ZnSiO3 [Ibam] (-1% uniaxial strain along [001]) was studied in r²SCAN, where its theoretical band gap equals 4.1 eV.
Within r²SCAN, Hf2 Se10 Sn2 Zr1 [P$\bar{3}$m1] is found to have a theoretical band gap of 0.7 eV.
Within HISS, Ga1 N2 Ti3 [P6$_3$/mmc] (pressure: 7.5 GPa) is found to have a theoretical band gap of 0.0 eV.
Within MACE-MPA-0 (machine-learned potential), B2 Ni3 Sm1 [P6/mmm] (remark: doubtful: it relaxed to a cell whose proportions differ from the given one's by over 8%; without LO-TO splitting) is found to have a top optical phonon of 525 cm-1.
C1 Li1 N1 O1 [R3m] was studied in optB88-vdW, where its theoretical band gap equals 4.9 eV.
H2 O4 U1 [Cmce] ((100) biaxial strain, ε = +3%) was studied in r²SCAN, where its lowest optical phonon at the zone centre (negative if imaginary) equals 48.66 cm⁻¹, its mean electronic relative permittivity equals 3.648 and its long-wavelength refractive index (mean over directions) equals 1.910. In the lab, unstrained H2 O4 U1 (β, Pbca) shows a refractive index of 1.745 (at 589 nm, middle principal value).
Mo1 S3 Sr1 [Pm$\bar{3}$m] was studied in r2SCAN+SOC, where its volume equals 21 Å³/atom.
SrZrF6 [R-3] was studied in GAM (remark: doubtful), where its hole mass (harmonic mean over directions) equals 6.310 m_e.